At the DFT-PBEsol level, TiPdSi2 (Pmc21) (+0.5% biaxial strain in the (100) plane) shows a maximum first-shell Pd–neighbour separation r_max of 2.800 Å and a (100) out-of-plane strain of -0.620 %.
According to DFT-PBEsol, orthorhombic Ni3Pd3FeMn (Pmmm) has a maximum first-shell Pd–neighbour separation r_max of 2.696 Å.
At the DFT-r2SCAN level, orthorhombic SnAuCuPd (Pmm2) (-1.2% isotropic strain within the (100) plane) shows a maximum first-shell Pd–neighbour separation r_max of 2.968 Å and a (100) out-of-plane strain of 1.429 %.
According to DFT-PBE, monoclinic Au3Pd (C2/m) (+1.6% isotropic strain within the (100) plane) has a maximum first-shell Pd–neighbour separation r_max of 3.013 Å and a (100) out-of-plane strain of -1.816 %.
At the DFT-PBE level, monoclinic Sn2Au3Pd (C2/m) (+1.5% isotropic strain within the (001) plane) shows a maximum first-shell Pd–neighbour separation r_max of 3.521 Å and a (001) out-of-plane strain of -1.913 %.
According to DFT-PBEsol, MnP-type PdSi (Pnma) (+1.5% biaxial strain in the (010) plane) has a maximum first-shell Pd–neighbour separation r_max of 2.908 Å and a (010) out-of-plane strain of -2.590 %.
At the DFT-PBE level, PdTeSe (C2/m) (-1.5% uniaxial strain along [010]) shows a maximum first-shell Pd–neighbour separation r_max of 2.703 Å and a mean lateral strain ε_lat of 0.538 %.
At the DFT-PBEsol level, orthorhombic CdPdSi (Fmmm) shows a maximum first-shell Pd–neighbour separation r_max of 2.749 Å.
According to DFT-PBEsol, monoclinic Pt2PdTiSi3Ge (Pm) (uniaxial strain ∥ [001]: -0.75%) has a maximum first-shell Pd–neighbour separation r_max of 3.008 Å and a mean lateral strain ε_lat of 0.295 %.
At the DFT-PBEsol level, orthorhombic Al6ZnPd (Pmmm) (uniaxial strain ∥ [100]: -1%) shows a maximum first-shell Pd–neighbour separation r_max of 2.832 Å and a mean lateral strain ε_lat of 0.397 %.
At the PBE+D3(BJ) level, monoclinic NiPdTe4 (P2/m) (+3% isotropic strain within the (001) plane) shows a maximum first-shell Pd–neighbour separation r_max of 2.712 Å and a (001) out-of-plane strain of -2.362 %.
According to DFT-r2SCAN, Ti2TaPd3Ge3 (Amm2) (-1.5% biaxial strain in the (100) plane) has a maximum first-shell Pd–neighbour separation r_max of 3.048 Å and a (100) out-of-plane strain of 1.617 %.
At the DFT-PBEsol level, orthorhombic AuPdTi2 (Pmm2) shows a maximum first-shell Pd–neighbour separation r_max of 2.915 Å.
According to DFT-PBEsol, monoclinic NiPd5Co10 (Pm) (uniaxial strain ∥ [001]: +2%) has a maximum first-shell Pd–neighbour separation r_max of 2.685 Å and a mean lateral strain ε_lat of -0.513 %.
According to DFT-PBE, monoclinic Ni3PdGeSi3 (Pm) (at 4 GPa) has a maximum first-shell Pd–neighbour separation r_max of 2.783 Å and a (V − V0)/V0 of -2.454 %.
According to DFT-PBE, Fe4Pt3Pd (Cmmm) (+0.5% biaxial strain in the (010) plane) has a maximum first-shell Pd–neighbour separation r_max of 2.737 Å and a (010) out-of-plane strain of -0.300 %.
At the DFT-r2SCAN level, monoclinic Ni3Pd3Rb4S8 (C2) (-1% isotropic strain within the (001) plane) shows a maximum first-shell Pd–neighbour separation r_max of 2.366 Å and a (001) out-of-plane strain of 0.805 %.
At the DFT-PBE level, monoclinic Ni2PdPtSi4 (Pm) (-1% isotropic strain within the (001) plane) shows a maximum first-shell Pd–neighbour separation r_max of 2.832 Å and a (001) out-of-plane strain of 1.075 %.
At the DFT-r2SCAN level, orthorhombic PtPdSi2 (Pmn21) shows a maximum first-shell Pd–neighbour separation r_max of 2.924 Å.
According to DFT-PBEsol, monoclinic Pd3Pt5Si8 (Pm) (at 1.5 GPa) has a maximum first-shell Pd–neighbour separation r_max of 2.886 Å and a (V − V0)/V0 of -0.788 %.
According to DFT-PBE, monoclinic Sn2Cu3Ag2Pd (Pm) (uniaxial strain ∥ [100]: -2.4%) has a maximum first-shell Pd–neighbour separation r_max of 2.975 Å and a mean lateral strain ε_lat of 0.887 %.
According to DFT-PBEsol, monoclinic Co8RuPd (P2/m) (-1% isotropic strain within the (010) plane) has a maximum first-shell Pd–neighbour separation r_max of 2.567 Å and a (010) out-of-plane strain of 0.712 %.
At the PBE+D3(BJ) level, orthorhombic PdS2 (Pbca) (-0.8% isotropic strain within the (001) plane) shows a maximum first-shell Pd–neighbour separation r_max of 2.335 Å and a (001) out-of-plane strain of 1.532 %.
According to DFT-PBE, monoclinic PdPt3Si4 (Pm) (-2.4% isotropic strain within the (001) plane) has a maximum first-shell Pd–neighbour separation r_max of 2.934 Å and a (001) out-of-plane strain of 2.432 %.